Computed values

AcPb3 (space group Cmcm) by DFT-r2SCAN => computed energy gap 0.0 eV
PtGa2O5 (space group C2/m) by DFT-r2SCAN => α_V/3 at 300 K (r2SCAN, full QHA) 4.1 10⁻⁶/K, r²SCAN fraction of the positive part of CTE(300 K) compensated by modes with γ_i < 0 16 %
MgGe4S2 (space group P2/m) by HSE06+D3 => computed energy gap 0.9 eV
Ag2HgSnS4 (space group I-42m) by r2SCAN+rVV10 => shear modulus G 12 GPa, E 35 GPa
HfZr2O (space group Pnna), (113) surface plane by DFT-r2SCAN => E_surf 1.9 J m-2
Pr2CoTiO6 (space group P21/c) by r2SCAN+U (remark: 4f moments left out) => net magnetic moment μ 0.0 Bohr magnetons per atom
Na4Li(CN2)2(N3) (space group I4/mmm) by DFT-r2SCAN => average volume per atom 12 Å^3/atom
Ta4GeSi7 (space group P6222) by DFT-r2SCAN => calculated density 9.41 g/cm³, formation energy with respect to competing phases 22 meV per atom, atomisation energy per atom 6.12 eV/atom, DOS at the Fermi level 0.32 per eV per atom
Lu2PtTe2 (space group R-3m) by r2SCAN+rVV10 => net magnetic moment μ 0.0 Bohr magnetons per atom
ordered Ga0.25Al0.75As (space group P-43m) by perturbation theory (r2SCAN) => high-frequency dielectric constant used as input to AMSET 8.9
Ta2AgB3 (space group P-3m1) by r2SCAN+rVV10, with independent particles => film k at 193 nm 1.94, film refractive index at 193 nm 2.07, thickness for OD 3 at 193 nm 54 nm
Ba3O2 (space group P4/nmm), spin-orbit: if heavy by isotropic Eliashberg theory in r2SCAN => T_c from the isotropic Eliashberg equations using r2SCAN with any SOC correction applied 0.2 K
Cr9C7N2 (space group P-6m2) by DFT-r2SCAN => net magnetic moment μ 0.0 Bohr magnetons per atom
Nb2InN (space group P63/mmc) by DFT-r2SCAN => average volume per atom 16 Å^3/atom
ordered Hg0.4Zn0.6Se (space group Imm2) by DFT-HSE06 => computed minimum direct energy gap 1.16 eV
Cu4Ga3Ge (space group R3) by DFT-r2SCAN => bulk modulus B 110 GPa
LuSb3O6 (space group R-3) by r2SCANh => computed energy gap 3.6 eV
Sb2Se5 (antimony pentaselenide) (space group Ama2) by r2SCAN+rVV10 => E_f -0.1 eV/atom
kesterite-type copper zinc germanium sulfide by DFT-r2SCAN => net magnetic moment μ 0.0 Bohr magnetons per atom
W2MoB6 (space group Cmcm) by DFT-r2SCAN => shear modulus G 265 GPa, E 620 GPa
GeSe2 (germanium diselenide) (space group R-3m) by rev-vdW-DF2 => calculated density 5.44 g/cm³, formation energy with respect to competing phases 94 meV per atom, DOS at the Fermi level 0.48 per eV per atom; vs measured: GeSe2 (orthorhombic): density = 4.345 g/cm³
Na3MgAs (space group P-3m1) by DFT-r2SCAN => E_f -0.3 eV/atom
Be2GeSiN4 (space group I-4), temperature: 300 by DFT-HSE06 => c-axis lattice thermal conductivity at 300 K from the Boltzmann transport equation with HSE06 113.39 W/m-K
NaNi6O12 (space group P-31m) by DFT-r2SCAN => E_f -1.0 eV/atom